Computed values

Compound, Symmetry, Theory, Remark, Formation energy referenced to the I-42m phases of Zr3PbO8 and Hf3PbO8 [meV atom⁻¹]
Hf2ZrPbO8, #82, hybrid DFT (HSE06), doubtful: it includes the strain energy of another functional's geometry, -0.730